Calculated properties

DFT (PBEsol) predicts that Sr6As3P (Cm) has a longitudinal wave velocity of the polycrystalline aggregate of 3.774 km/s, an isotropic aggregate VS of 2.042 km/s and an elastic Debye temperature θD of 215.8 K. DFT (PBEsol) predicts that Zn3MgSi4As8 (P1, No. 1) has a longitudinal wave velocity of the polycrystalline aggregate of 5.240 km/s, an isotropic aggregate VS of 2.924 km/s and an elastic Debye temperature θD of 346.9 K. DFT (PBEsol) predicts that Ga3Al2P3Se3 (Pm, No. 6) has a longitudinal wave velocity of the polycrystalline aggregate of 4.954 km/s, an isotropic aggregate VS of 2.816 km/s and an elastic Debye temperature θD of 332.2 K. DFT (PBEsol) gives Y3MgN (Pm-3m, No. 221) a longitudinal wave velocity of the polycrystalline aggregate of 5.668 km/s, an isotropic aggregate VS of 3.357 km/s and an elastic Debye temperature θD of 392.5 K. DFT (PBEsol) gives ZnIrMg (Imma, No. 74) a longitudinal wave velocity of the polycrystalline aggregate of 4.787 km/s, an isotropic aggregate VS of 2.567 km/s and an elastic Debye temperature θD of 342.1 K. DFT (PBEsol) gives GaRuAg (Pmmm, No. 47) a longitudinal wave velocity of the polycrystalline aggregate of 4.762 km/s, an isotropic aggregate VS of 2.381 km/s and an elastic Debye temperature θD of 304.7 K. DFT (PBEsol) predicts that IrCdRbIBr3Cl2 (P1, No. 1) has a longitudinal wave velocity of the polycrystalline aggregate of 2.172 km/s, an isotropic aggregate VS of 1.082 km/s and an elastic Debye temperature θD of 112.7 K. MACE-MPA-0 (machine-learned potential) gives K2HfRuO6 (Fm-3m) a longitudinal wave velocity of the polycrystalline aggregate of 6.743 km/s, an isotropic aggregate VS of 3.798 km/s and an elastic Debye temperature θD of 533.5 K. DFT (PBEsol) gives In4Zn4SrBa3 (Pm, No. 6) a longitudinal wave velocity of the polycrystalline aggregate of 3.019 km/s, an isotropic aggregate VS of 1.650 km/s and an elastic Debye temperature θD of 181.8 K. DFT (PBEsol) predicts that VTa5 (Cmmm, No. 65) has a longitudinal wave velocity of the polycrystalline aggregate of 4.311 km/s, an isotropic aggregate VS of 2.024 km/s and an elastic Debye temperature θD of 264.0 K. DFT (PBEsol) predicts that La6Sb2AsTe3 (C2/m, No. 12) has a longitudinal wave velocity of the polycrystalline aggregate of 4.005 km/s, an isotropic aggregate VS of 2.213 km/s and an elastic Debye temperature θD of 230.8 K. DFT (PBEsol) gives CuNiMg (Imma, No. 74) a longitudinal wave velocity of the polycrystalline aggregate of 5.660 km/s, an isotropic aggregate VS of 3.011 km/s and an elastic Debye temperature θD of 422.9 K. PET-MAD-S 1.6 (machine-learned potential) predicts that SnPdTi6 (Pm-3, No. 200) has a longitudinal wave velocity of the polycrystalline aggregate of 5.403 km/s, an isotropic aggregate VS of 2.827 km/s and an elastic Debye temperature θD of 367.3 K. PET-MAD-S 1.6 (machine-learned potential) gives AgCu4Sr (F-43m, No. 216) a longitudinal wave velocity of the polycrystalline aggregate of 3.713 km/s, an isotropic aggregate VS of 1.823 km/s and an elastic Debye temperature θD of 241.7 K. DFT (PBEsol) gives VTaHf (Imma, No. 74) a longitudinal wave velocity of the polycrystalline aggregate of 3.817 km/s, an isotropic aggregate VS of 1.286 km/s and an elastic Debye temperature θD of 167.6 K. DFT (PBEsol) predicts that MnCu2Al3 (Cmmm) has a longitudinal wave velocity of the polycrystalline aggregate of 6.122 km/s, an isotropic aggregate VS of 3.324 km/s and an elastic Debye temperature θD of 474.4 K. PET-OMAD-S (machine-learned potential) predicts that Sc4Se3S (Pm-3m) has a longitudinal wave velocity of the polycrystalline aggregate of 5.576 km/s, an isotropic aggregate VS of 3.020 km/s and an elastic Debye temperature θD of 375.8 K. DFT (PBEsol) gives Al2In2PAsSb2 (Cm) a longitudinal wave velocity of the polycrystalline aggregate of 4.431 km/s, an isotropic aggregate VS of 2.427 km/s and an elastic Debye temperature θD of 266.2 K. PET-MAD-S 1.6 (machine-learned potential) predicts that ZnAgYCa (F-43m, No. 216) has a longitudinal wave velocity of the polycrystalline aggregate of 4.145 km/s, an isotropic aggregate VS of 2.373 km/s and an elastic Debye temperature θD of 272.9 K. MACE-MPA-0 (machine-learned potential) gives V7Pt (Im-3m) a longitudinal wave velocity of the polycrystalline aggregate of 5.878 km/s, an isotropic aggregate VS of 2.697 km/s and an elastic Debye temperature θD of 379.3 K. DFT (LDA) gives AlGaBAs3 (Imm2, No. 44) a longitudinal wave velocity of the polycrystalline aggregate of 5.830 km/s, an isotropic aggregate VS of 3.410 km/s and an elastic Debye temperature θD of 421.6 K. DFT (PBEsol) predicts that AlZrB4 (Pmmm, No. 47) (1 + 1 superlattice) has a longitudinal wave velocity of the polycrystalline aggregate of 9.355 km/s, an isotropic aggregate VS of 5.511 km/s and an elastic Debye temperature θD of 865.4 K. PET-OMAD-S (machine-learned potential) predicts that half-Heusler SnPdTi has a longitudinal wave velocity of the polycrystalline aggregate of 4.955 km/s, an isotropic aggregate VS of 2.449 km/s and an elastic Debye temperature θD of 305.7 K. DFT (PBEsol) gives Cs2K2Mg4SbAs3 (I4mm) a longitudinal wave velocity of the polycrystalline aggregate of 3.325 km/s, an isotropic aggregate VS of 1.957 km/s and an elastic Debye temperature θD of 207.7 K. DFT (PBEsol) gives CdGaAlSTeSe2 (P1) a longitudinal wave velocity of the polycrystalline aggregate of 3.557 km/s, an isotropic aggregate VS of 1.997 km/s and an elastic Debye temperature θD of 222.8 K. PET-OMAD-S (machine-learned potential) gives AlNbTaTi (F-43m, No. 216) a longitudinal wave velocity of the polycrystalline aggregate of 4.718 km/s, an isotropic aggregate VS of 2.030 km/s and an elastic Debye temperature θD of 267.2 K. DFT (PBEsol) gives VTi3Zr4As4 (C2/m, No. 12) a longitudinal wave velocity of the polycrystalline aggregate of 6.099 km/s, an isotropic aggregate VS of 3.384 km/s and an elastic Debye temperature θD of 437.0 K. DFT (PBEsol) predicts that Ni2PtRu3W2 (Fmmm, No. 69) has a longitudinal wave velocity of the polycrystalline aggregate of 5.797 km/s, an isotropic aggregate VS of 3.138 km/s and an elastic Debye temperature θD of 439.5 K. DFT (PBEsol) predicts that AlCoMnTa (F-43m, No. 216) has a longitudinal wave velocity of the polycrystalline aggregate of 6.193 km/s, an isotropic aggregate VS of 3.531 km/s and an elastic Debye temperature θD of 501.0 K. DFT (PBEsol) predicts that Ag2Al2SeS3 (C2) has a longitudinal wave velocity of the polycrystalline aggregate of 4.745 km/s, an isotropic aggregate VS of 2.149 km/s and an elastic Debye temperature θD of 259.6 K. BEEF-vdW predicts that ZnCdMg2Te4 (Cm, No. 8) has a longitudinal wave velocity of the polycrystalline aggregate of 3.421 km/s, an isotropic aggregate VS of 1.738 km/s and an elastic Debye temperature θD of 178.5 K. HISS predicts that In3Cd3P3SeS2 (Cm, No. 8) has a longitudinal wave velocity of the polycrystalline aggregate of 4.643 km/s, an isotropic aggregate VS of 2.414 km/s and an elastic Debye temperature θD of 272.7 K.